With r2SCAN + defect scattering theory, we obtain for N at a vacancy of Cu near Cu on Al's site in Cu2Al3 (P-3m1) (replacing one 1a Al atom) (remark: not checked against measurements; may depend on the cell's size) a direction-averaged residual resistivity per atomic percent in the dilute limit of 36.4 μΩ cm per at.%, a residual resistivity increase per at.% of defects along [100], dilute limit of 32.3 μΩ cm per at.% and a c-axis residual resistivity per atomic percent in the dilute limit of 44.6 μΩ cm per at.%. With r2SCAN + defect scattering theory, we obtain for O at a vacancy of Ni near Ni on Al's site in NiAl (Pm-3m) (remark: not checked against measurements) a specific residual resistivity (dilute limit) of 15.8 μΩ cm per at.%. With PBEsol + defect scattering theory, we obtain for interstitial C next to a vacancy of Ti in TiSi2 (Cmcm) (remark: not checked against measurements; only metastable, as the same atoms are lower as a pair) a direction-averaged residual resistivity per atomic percent in the dilute limit of 57.5 μΩ cm per at.%. Calculations on Al on Si's site near Si on Co's site in CoSi2 (Fm-3m) with LAK + defect scattering theory (remark: not checked against measurements) yield a specific residual resistivity (dilute limit) of 7.20 μΩ cm per at.%.